Computed values

DFT-r2SCAN gives Ti2Fe3Be (P63/mmc) a volume of 12 Å³ per atom.

DFT-PBE predicts that hexagonal MgTi$_{6}$Al (P$\bar{6}$m2, #187) has a net magnetic moment of 0.0 μB per atom.

DFT-PBE predicts that trigonal NaCr$_{2}$F$_{6}$ (P$\bar{3}$1c, #163) has a largest atomic moment of 2.89 μB, a magnetisation of 0.74 T, a size of the spin polarisation at Fermi level of 100 % and a lead of parallel spins over the best other order of 39 meV per magnetic atom.

DFT-PBE gives Er2Ir5B4 (Fmmm) a volume of 14 Å³ per atom.

r2SCAN+rVV10 predicts that YIrSn (P-62m) has a formation energy of -0.9 eV per atom.

DFT-HSE06 gives tetragonal Ni$_{2}$ZrS$_{4}$ (I4$_{1}$/a, #88) a calculated band gap of 1.3 eV.

DFT-HSE06 predicts that cubic YPtSb (F$\bar{4}$3m, #216) has a formation energy of -1.4 eV per atom.

DFT-r2SCAN gives tetragonal KAg$_{2}$PbTe$_{4}$ (I4mm, #107) a formation energy of -0.4 eV per atom.